Computed values

orthorhombic Cd2 Hg1 Te3 in Cmc2_1, orthorhombic by PBEsol => mixing energy relative to HgTe and CdTe in the P63mc structure 3.660 meV atom⁻¹